| compound | system | functional | remark | activation barrier for an adjacent Nb atom to fill the vacancy [eV] |
|---|---|---|---|---|
| a vacancy of Nb in amorphous NbN | mean over sites | PBEsol on r2SCAN geometries | not checked against measurements; a learned potential made the glass; sites were chosen for an easy hop of the host's atom | 1.54 |